Crystal; Space group; Case; Functional; Remark; Result
clean Ge(111)-(2×2) with adatoms; -; "reaction BCl3(g) → BCl2* + Cl* (dissociative adsorption; BCl2 goes to the Ge rest atom and Cl to the Ge adatom) at an adatom and the nearest rest atom (bare Ge and bare Ge), lateral cell area of 1.66 nm²"; rev-vdW-DF2//r2SCAN+rVV10; not checked against measurements; "adsorption energy before reaction (negative if bound) -0.84 eV; reaction energy (from the separated reactants to the product) -0.69 eV"
monoclinic HfO2; P21/c; Ca on Hf's site next to W on Hf's site, in its lowest form at each charge; DD-r2SCAN; not checked against measurements; "relaxation volume (charge -1, Fermi level at the valence band top) 3.4 Å³; relaxation volume (charge -1, Fermi level at the conduction band bottom) 2.2 Å³"
SiO2 on the (001) surface of Si0.5Ge0.5 constrained in plane to the silicon lattice; -; "O atom (bonded to 1 Si at 1.53 Å; 0.0 Å from the defect's centre; 5.5 Å into the amorphous SiO2 from the interface) at an O dangling bond (backed by one Si) (charge -1; 5.5 Å into the amorphous SiO2 from the interface) in a stack"; r2SCAN ΔSCF on HSE06 geometries; "atoms' shifts narrowly missed their lab check; one small model of the interface; the alloy is an ordered stand-in"; core-level O 1s binding-energy shift (relative to the mean line inside the amorphous SiO2 without the defect) -5.36 eV
wurtzite AlN alloyed with Mg and Ti at 16.7% and 16.7% of the cation sites, respectively; -; film orientation (0001), -3% biaxial strain, single quasi-random Al32Mg8Ti8N48 supercell, lowest unconstrained path located for switching 48 formula units; r2SCAN+rVV10; -; "volume per cation site (at the transition state) 21.48 Å³; c/a ratio (at the transition state) 1.682; theoretical band gap (at the transition state) 1.83 eV"